Measurements on ZrC (Fm-3m) find a bulk modulus of 206 GPa (298 K).
Q: What does a learned potential, Reuss's bound at 300 K, on a structure that the potential relaxed and DFT didn't give for zirconium monocarbide (ZrC) (space group Fm-3m)?
A: The KR (300 K, MLIP) is 232.6 GPa.

Q: What does r²SCAN give for S2Sc3Si (space group Immm)?
A: The total magnetic moment per atom is 0.00 Bohr magnetons per atom.

Q: What does GGA-PBEsol give for Ga4LuNi (space group Cmcm)?
A: The formation energy from the elements is -0.53 eV/atom.

Q: What does r2SCAN+rVV10 give for K2PbW2O8 (space group R-3m)?
A: The mean atomic volume is 16.4 Å³/atom.